formula; symmetry; method; result
Sr-Au-Al compound Sr3Au2Al3; #63; DFT (r2SCAN); "colour CIELAB (L*) 75; colour CIELAB (a*) 3; colour CIELAB (b*) 2; colour CIELAB (C*) 4"
NiSbF; Pmn21; DFT (r2SCAN); "states at the Fermi level per eV per atom of its element (Ni 3d) 0.31; states at the Fermi level per eV per atom of its element (Sb 5s) 0.031; states at the Fermi level per eV per atom of its element (Sb 5p) 0.25; states at the Fermi level per eV per atom of its element (F 2p) 0.021"
manganese nickel indium nitride (MnNi2InN); #123; DFT (r2SCAN); largest spin moment within a sphere 2.86 μB
Sc6Pd5Pt; Immm; DFT (r2SCAN); states at Fermi level with spin-orbit coupling 0.58 per eV per atom